DFT results

1. NH4Fe(SO4)2·2H2O in #1: r2SCAN+U+rVV10 site moments (Fe) 4.05 μB
2. Br1 F2 Ni1 in #166: r2SCAN+U+rVV10 site moments (Ni) 1.75 μB, site moments (F) 0.10 μB